First-principles data

We ran r²SCAN on the (110) surface of Y2ZnAl (space group Fm-3m, #225) (10.0 Å film) and found that its surface energy γ is 1.2 J/m².
We ran PET-OMat-S (machine-learned potential) on Sr4Ir4Ga2SiGe (space group I4mm) and found that its compression modulus is 41 GPa.
When the (001) surface of TiTaSn (space group I4/mmm) (14.6 Å film) is calculated with r²SCAN, the work function Φ is 4.0 eV.
When MgCd8 (space group I4/mmm) is calculated with r²SCAN, the volume is 21 Å³/atom.
We ran PBEsol on PtNi2 (space group C2/m) and found that its density of electronic states g(E) within roughly 0.4 eV on either side of the Fermi level is 1.500 states/eV per atom, its spin polarization around the Fermi energy is -45.36 % and its maximum local spin moment is 0.704 Bohr magnetons.
When the Se_Cl defect (site 2 of 2) in Ti2HgCl4 (space group P-1, #2) (1 in 16) is calculated with HSE06+D3(BJ), the total spin moment per cell is 1 Bohr magnetons and the maximum local spin moment is 1.377 Bohr magnetons.
We ran PBEsol on Hf20MoGe11 (space group Amm2) and found that its density of electronic states g(E) within roughly 0.4 eV on either side of the Fermi level is 0.578 states/eV per atom.
We ran r²SCAN+SOC on a neutral Nb-on-Zr antisite (site 1 of 3) in Zr3NbAl2C2 (space group P3m1) (32-atom cell) and found that its density of electronic states g(E) within roughly 0.4 eV on either side of the Fermi level is 0.363 states/eV per atom.
When the (001) surface of LaZn2In (space group Pmma, #51) (7.7 Å film) is calculated with r²SCAN (remark: doubtful), the density of electronic states g(E) within roughly 0.2 eV on either side of the Fermi level is 0.685 states/eV per atom.
When the (110) surface of Ni7Cu3 (space group C2/m, #12) (10.1 Å film) is calculated with LDA, the work function Φ is 4.9 eV.
We ran TM on a neutral Ge vacancy (next to 6 Pt and 1 Ru) in RuPt4NiGe4 (space group Amm2) (30-atom cell) and found that its density of electronic states g(E) within roughly 0.4 eV on either side of the Fermi level is 0.505 states/eV per atom.
We ran HSE06 on the (001) surface of Au2Ag (space group I4/mmm, #139) (18.4 Å film) and found that its density of electronic states g(E) within roughly 0.2 eV on either side of the Fermi level is 0.204 states/eV per atom.
When the V_Hf^× defect (13-fold site) in Hf6PdIn2 (space group P-62m, #189) (27-atom cell) is calculated with r²SCAN, the density of electronic states g(E) within roughly 0.4 eV on either side of the Fermi level is 0.781 states/eV per atom.
We ran optB86b-vdW on the Zn_Al defect in YPt2Al3 (space group P-3m1, #164) (1 in 27) and found that its density of electronic states g(E) within roughly 0.4 eV on either side of the Fermi level is 0.393 states/eV per atom.
We ran PBEsol on a (100) thin film of Mn2AlSi (about 8 Å thick (on the ordered crystal's own axes)) and found that its work function Φ is 4.6 eV.
When I substituting for S (site 1 of 4) in 6R-TaS2 (space group R3m) (2.78% I) is calculated with rVV10 (remark: doubtful: the cells may differ in a second way, such as a distortion that only some of them made, so their differences needn't come from the stated change), the density of electronic states g(E) within roughly 0.4 eV on either side of the Fermi level is 0.503 states/eV per atom.
We ran RS-DDH on rock-salt MgSe and found that its theoretical largest energy gap near the Fermi level is 2.752 eV and its theoretical gap between the highest occupied and lowest unoccupied levels is 2.752 eV. Measurements on MgSe (zinc blende, F-43m) find a band gap of 4.05 eV (300 K).
We ran PBEsol on the (11-20) surface of SrCoGe2 (space group R-3m, #166) (6.0 Å film) and found that its density of electronic states g(E) within roughly 0.2 eV on either side of the Fermi level is 0.791 states/eV per atom.
When Bi3Sb3O3AsS5 (space group Cm, #8) (far pair) is calculated with r²SCAN+D4 (remark: doubtful: the cells may differ in a second way, such as a distortion that only some of them made, so their differences needn't come from the stated change), the defect–defect interaction energy (negative if attractive) is 1.057 eV.
We ran DSH on the Cu_Cd defect in Mg2CdZnTe4 (space group Amm2, #38) (1 in 4) (remark: doubtful: the moment doesn't fit the electron count, so bands are partly filled on this k-mesh) and found that its theoretical largest energy gap near the Fermi level is 2.205 eV, its theoretical gap between the highest occupied and lowest unoccupied levels is 0.000 eV, its total spin moment per cell is 0.750 Bohr magnetons and its maximum local spin moment is 0.103 Bohr magnetons.
We ran r²SCAN+SOC on a neutral Li interstitial in In2Ga3As4Sb (space group I-4m2) (30-atom cell, from the pure elements) (remark: doubtful: it includes the strain energy of another functional's geometry) and found that its formation energy is 0.1 eV.
When an atomically thin sheet of TiS2 (space group R3m, #160) (1 layer) is calculated with r²SCAN+D3(BJ), the cleavage energy is 0.4 J/m².
We ran LDA on an atomically thin sheet of Hf2Pt2S3Se5 (space group Cm, #8) (1 layer) (remark: doubtful) and found that its conduction band minimum below the vacuum level is 5.1 eV.
When Sc4Cu4Al4In3Sn (space group Immm) is calculated with r²SCAN, the density of electronic states g(E) within roughly 0.4 eV on either side of the Fermi level is 0.463 states/eV per atom and the energy relative to the composition-weighted average of ScCuAlSn and ScCuAlIn in their Pmmm forms is -3.143 meV atom⁻¹.
When Pt2AuCu (space group P6_3/mmc, #194) is calculated with HSEsol, the theoretical E_gap is 0.0 eV.
We ran PBEsol on the (100) surface of TiPdAu2 (space group Pmmn, #59) (9.4 Å film) and found that its density of electronic states g(E) within roughly 0.2 eV on either side of the Fermi level is 0.745 states/eV per atom.
When 9R perovskite BaSiO3 is calculated with revTPSS, the average electron effective mass is 0.40 mₑ.
We ran r²SCAN on the Co_Cu^× defect in NbCo4Cu (space group F-43m, #216) (24-atom cell, from the pure elements) and found that its formation energy is -0.1 eV.
We ran PBEsol on Mg4Mn3CdS4Te4 (space group Cm, #8) and found that its net spin moment is 0.9 μB/atom.
When the Te_Se defect (next to 3 Y) in La3Y2Se6 (space group C2/m, #12) (1 in 18) is calculated with r²SCAN+SOC (remark: doubtful: it includes the strain energy of another functional's geometry), the ΔE_sub is 0.9 eV.
We ran HSE06 on a (101) thin film of Fe2Co4CGe2 (about 12 Å thick ({111} on the underlying cubic axes), with Pt for the outermost Co) and found that its density of electronic states g(E) within roughly 0.2 eV on either side of the Fermi level is 0.278 states/eV per atom, its spin polarization around the Fermi energy is 9.27 % and its maximum local spin moment is 2.757 Bohr magnetons.
When TaRh2 (space group Cmcm, #63) is calculated with PBEsol, the volume is 15 Å³/atom.